Computed values

| formula | space group | case | functional | result |
|---|---|---|---|---|
| Tl2Si2Te5 | C2/c, no. 15 | - | r²SCAN+rVV10 | density 5.93 g/cm³; energy above the convex hull of competing phases 39 meV/atom; cohesive energy 3.15 eV atom⁻¹ |
| RbClF2 | I4/mcm, no. 140 | - | r²SCAN+rVV10 | density 3.33 g/cm³; energy above the convex hull of competing phases 7 meV/atom; cohesive energy 2.82 eV atom⁻¹ |
| Ca4OF6 | P4_2/nmc, no. 137 | - | r2SCAN | density 3.05 g/cm³; energy above the convex hull of competing phases 26 meV/atom; cohesive energy 5.53 eV atom⁻¹ |
| Li2MgSi | F-43m | - | r2SCAN | mean atomic volume 16.1 Å^3/atom |
| K2CuPdF6 | I4/mmm, no. 139 | - | r2SCAN | mean atomic volume 14.3 Å^3/atom |
| (P3N3Br6)(Br2) | Cm, no. 8 | - | r²SCAN+D4 | heat of formation -0.33 eV atom⁻¹ |
| ZrCo4P2 | P4_2/mnm, no. 136 | ISPIN = 1 | r2SCAN | density 7.87 g/cm³; cohesive energy 5.12 eV atom⁻¹; DOS at the Fermi level 1.22 per eV per atom |
| AlCrO2 | R-3m | - | r2SCAN | total magnetic moment per atom 0.00 μB/atom |